Simulation summary

| compound | system | method | remark | core-level C 1s binding-energy shift (relative to C bonded to 3 C and Hf in gaseous Hf(MeCp)2Me(OMe)) [eV] |
|---|---|---|---|---|
| α-cristobalite SiO2(101) slab terminated by 2.4 Me3SiO and 2.4 OH groups per nm² of surface | C atom (in a molecule with no bond to the surface; bonded to 3 C and Hf; one of 2 alike) of intact adsorbed Hf(MeCp)2Me(OMe), areal coverage of 0.61 per square nanometer | PBEsol ΔSCF on r2SCAN+rVV10 geometries | not checked against measurements; one of several forms of this termination | -0.95 |